First-principles data

trigonal SrGe₄O₉ [P321, No. 150]
functional: HSE06 hybrid DFT
calculated Eg^dir: 5.22 eV
bandgap calculated with spin–orbit coupling (SOC): 5.22 eV
mass per unit volume: 4.84 g cm⁻³
decomposition energy (negative if stable): -18 meV per atom

rhombohedral In₆CoO₁₂ [R-3, No. 148]
functional: r2SCAN meta-GGA
largest atom-resolved magnetic moment: 1.71 μB
net magnetization: 0.16 T
FM stabilisation energy against the most favourable competing order: 8 meV per magnetic atom

hexagonal Sc₂AsSe [P6₃/mmc, No. 194]
functional: linear response in r²SCAN
λep: 0.28

tetragonal ReNb₄Ta₄ [I4/mmm, No. 139]
functional: the Boltzmann equation for a metal (on r²SCAN's electron-phonon coupling, with PBEsol's spin-orbit correction)
electron λ_mfp (300 K, r2SCAN, any SOC correction applied): 3.2 nm
ρph(300 K) from r2SCAN with any SOC correction: 28.09 μΩ cm
r2SCAN square-wire resistivity ρ (w = 8 nm, T = 300 K, any SOC correction included): 20.5 μΩ cm
Drude momentum relaxation time of electrons at 300 K in r2SCAN, with any spin-orbit coupling correction included: 5.7 fs
ratio of the resistivity along the least conductive direction to that along the most conductive: 2.77
ρph(300 K) along the most conductive axis: 16.13 μΩ cm

tetragonal Al₂CoFe₄ [I4/mmm, No. 139]
functional: r2SCAN meta-GGA
volume: 11.9 Å³/atom

orthorhombic LuPrSe₃ [Cmcm, No. 63]
functional: r2SCAN meta-GGA
mass per unit volume: 6.94 g cm⁻³
decomposition energy (negative if stable): -4 meV per atom

monoclinic Fe₄OF₆ [C2/c, No. 15]
functional: r²SCAN+U
mass per unit volume: 4.62 g cm⁻³
decomposition energy (negative if stable): 36 meV per atom

monoclinic AgAsO₄ [C2/c, No. 15]
functional: r²SCAN+U
magnetization M: 0.00 Bohr magnetons per atom

orthorhombic Ca₅PN₅ [Pbcm, No. 57]
functional: HSE06, without spin-orbit coupling
calculated photodiode band gap: 2.94 eV

trigonal Al₂NbTi₃ [P-3m1, No. 164]
functional: r²SCAN+rVV10
formation energy from the elements: -0.36 eV/atom

tetragonal thorium nitride chloride [P4/nmm, No. 129]
functional: r²SCAN+rVV10
magnetization M: 0.00 Bohr magnetons per atom

orthorhombic GaMgF₅ [C222₁, No. 20]
functional: r²SCAN0
static relative permittivity: 5.9

rhombohedral W₂NbC₂ [R-3m, No. 166]
functional: Ziman's formula (on r²SCAN's electron-phonon coupling, with PBEsol's spin-orbit correction)
d ln ρe-ph/dT at T = 300 K (r2SCAN, SOC-corrected where applicable): 0.387 % per K

rhombohedral Hf₆ON [R-3, No. 148]
functional: r²SCAN, with independent particles
Im(ñ) of the film at 248 nm: 1.73
n (film, λ = 248 nm): 1.84

chalcopyrite ZnGeSb2 [I-42d], (111) surface
functional: r²SCAN+rVV10
remark: may be polar
surface energy σ: 0.76 J/m²

cubic Re₂Nb₃C [P4₁32, No. 213]
functional: r2SCAN meta-GGA
formation energy from the elements: -0.26 eV/atom